crystal & symmetry & theory & remark & enthalpy of mixing ΔH$_{mix}$ from the P6/mmm end members ThAu$_{2}$ and ThCo$_{2}$ [meV per atom] \\
\hline
Th2Co3Au & P-6m2 & PBEsol & doubtful: the cell and its end members may not have kept one structure & 142.5 \\